Computed values

CaCdSbI (Pmm2), at p = 1 GPa | SevenNet-0 (machine-learned potential) | volume: 40.2 Å³ per atom
WCrB₈ (C2/m) | PET-OMat-S (machine-learned potential) | shear modulus (Hill average): 219.0 GPa | Young's modulus (Hill average): 514.4 GPa
ordered Ge₀.₈₇₅Sn₀.₁₂₅ (P3m1), (0001) in-plane biaxial strain of -3% | GFN1-xTB (tight binding) | lowest optical phonon at the zone centre (negative if imaginary): 26.59 cm⁻¹
AlIn₃Sb₂N₂ (Cmm2), at p = 3 GPa | LDA | volume: 20.7 Å³ per atom
In3Ga4AlAs8 (Pm), on the lattice of In3Ga4AlP8 | PBE | electron effective mass: 0.05 electron masses
MgZnSi₂O₆ (Cm), (100) in-plane biaxial strain of +1% | PET-OMAD-S (machine-learned potential) | volume: 10.2 Å³ per atom
ordered Sn₀.₁₂₅Si₀.₃₇₅Ge₀.₅ (Amm2), (001) in-plane biaxial strain of -3% | GFN1-xTB (tight binding) (remark: without LO-TO splitting) | highest zone-center phonon: 355 cm⁻¹
rutile-type magnesium fluoride | PBEsol+D3 | hole mass (harmonic mean over directions): 2.913 m_e
ZrAgTeSe (R3m), at p = 6 GPa | PBEsol | change in volume: -6.886 %
Cu2InAlO4 (C2/m) | PBE | electron effective mass: 0.48 electron masses
GaP (gallium phosphide) (R-3m), (11-20) in-plane biaxial strain of +1% | PBEsol | lowest optical phonon at the zone centre (negative if imaginary): 71.50 cm⁻¹
ordered NbS₁.₅Se₀.₅ (P3m1) | PBE+D3(BJ) | lattice constant a: 3.330 Å | lattice constant c: 11.70 Å | density: 5.334 g/cm³ | mean distance to the nearest neighbour: 2.485 Å